rhombohedral Mn5Al8 (No. 160), Zn at the Al position (Zn_Al) (next to 8 Al and 3 Mn), 1 in 16 by DFT-r2SCAN (remark: doubtful) -> density of states within about 0.4 eV of the Fermi level 0.511 states/eV per atom, spin polarisation near the Fermi level -26.81 %, net spin moment of the cell 16.93 μB, largest spin moment on one atom 2.662 μB
C11b Cr2Al, Re at the Cr position (Re_Cr), 1 in 18 by DFT-HSE06 -> density of states within about 0.4 eV of the Fermi level 0.469 states/eV per atom
Y3Zn2Ga (P4/mmm), neutral O interstitial, 24-atom cell by DFT-r2SCAN -> density of states within about 0.4 eV of the Fermi level 0.614 states/eV per atom
TiTaRu2 (Cmmm), Nb substituting for Ti (site 2 of 2), 1 in 6 by DFT-r2SCAN -> density of states within about 0.4 eV of the Fermi level 0.836 states/eV per atom
orthorhombic CuGe3As4 (No. 31), P at the As position (P_As) (site 1 of 3), 1 in 16 by vdW-DF2 -> density of states within about 0.4 eV of the Fermi level 0.260 states/eV per atom
orthorhombic YRhAuAg (No. 47), neutral Rh-site vacancy (V_Rh), 32-atom cell by DFT-r2SCAN -> density of states within about 0.4 eV of the Fermi level 0.311 states/eV per atom
L12 Ni3Ge, Zn at the Ge position (Zn_Ge), 1 in 8 by r2SCAN+SOC -> density of states within about 0.4 eV of the Fermi level 0.769 states/eV per atom
orthorhombic ZrNiSi (No. 44), neutral C interstitial defect (C_i), 24-atom cell by DFT-HSE06 -> density of states within about 0.4 eV of the Fermi level 0.397 states/eV per atom
MoWPt4Si6 (Pm) by MS0 -> density of states within about 0.4 eV of the Fermi level 0.190 states/eV per atom, energy of mixing from MoPt2Si3 and WPt2Si3 in the Pmc21 structure -0.515 meV/atom
orthorhombic TaNb8 (No. 71) by mBEEF -> density of states within about 0.4 eV of the Fermi level 1.371 states/eV per atom
trigonal Sr9In3O2 (No. 164), neutral In-site vacancy (V_In) (site 1 of 2), 28-atom cell by rev-vdW-DF2 -> density of states within about 0.4 eV of the Fermi level 0.731 states/eV per atom
trigonal NbMo3N4 (No. 156) by rMS-RPBEl -> density of states within about 0.4 eV of the Fermi level 0.353 states/eV per atom
trigonal AlMoCN (No. 156), neutral antisite Mo on the Al sublattice (Mo_Al), 36-atom cell by v2-sregTM -> density of states within about 0.4 eV of the Fermi level 0.426 states/eV per atom
MAX-phase Ti2GaN, Zr at the Ti position (Zr_Ti), 1 in 16 by DFT (LDA) -> density of states within about 0.4 eV of the Fermi level 0.439 states/eV per atom
trigonal Mg3Y3Zn2Al (No. 157) by DFT-r2SCAN -> density of states within about 0.4 eV of the Fermi level 0.583 states/eV per atom
rhombohedral Y8As4PSe3 (No. 166) by DFT (LDA) -> density of states within about 0.4 eV of the Fermi level 0.296 states/eV per atom
orthorhombic Ca3Pd2Au (No. 65) by DFT (LDA) -> density of states within about 0.4 eV of the Fermi level 0.363 states/eV per atom
L12 Fe3Pt (Pm-3m), Na substituting for Fe, 1 in 24 by DFT-r2SCAN (remark: doubtful: the cells may differ in a second way, such as a distortion that only some of them made, so their differences needn't come from the stated change) -> density of states within about 0.4 eV of the Fermi level 0.735 states/eV per atom, spin polarisation near the Fermi level -71.54 %, net spin moment of the cell 71.33 μB, largest spin moment on one atom 3.239 μB
monoclinic CaAg3Ga3 (No. 11) by DFT-PBEsol -> density of states within about 0.4 eV of the Fermi level 0.370 states/eV per atom, shear modulus (Hill average) 24.77 GPa, Young's modulus (Hill average) 66.87 GPa, Poisson's ratio (Hill average) 0.350, longitudinal speed of sound in a polycrystal 3.803 km/s, transverse speed of sound in a polycrystal 1.829 km/s
monoclinic Ca2RhGeSn (No. 12), neutral Ca-site vacancy (V_Ca) (6-fold site), 30-atom cell by DFT-r2SCAN -> density of states within about 0.4 eV of the Fermi level 0.454 states/eV per atom
CaCu2O3 (Pmmn) by DFT (LDA) -> density of states within about 0.4 eV of the Fermi level 0.274 states/eV per atom
tetragonal AgGa2Se4 (No. 82), Al at the Ga position (Al_Ga) (site 1 of 2), 1 in 10 by DFT (LDA) -> density of states within about 0.4 eV of the Fermi level 0.627 states/eV per atom
orthorhombic ScIn2Te4 (No. 74) by BLYP -> density of states within about 0.4 eV of the Fermi level 0.420 states/eV per atom
monoclinic SnGe4Si (No. 6), In at the Sn position (In_Sn) (next to 3 Ge and 1 Si), 1 in 4 by DFT-PBEsol -> density of states within about 0.4 eV of the Fermi level 0.128 states/eV per atom